| compound | case | functional | remark | QTAIM charge of the attacked As center [e] | net Bader charge on the departing As [e] | net Bader charge on the reacting molecule's O [e] | Bader charge on the transferred H atom [e] |
|---|---|---|---|---|---|---|---|
| As2Se3 (amorphous) | reaction As-As + H2O → As-OH + H-As of one molecule with one As-As bond, at one 2.52 Å bond picked for a low transition state, with the attacked As bonded to 2 Se and 1 As, and the leaving As to 2 Se and 1 As at angles of 86° and 96° to the bond, with the molecule beside it, before it reacts | r2SCAN+rVV10 | a learned potential made the glass | 0.61 | 0.34 | -1.21 | 0.62 |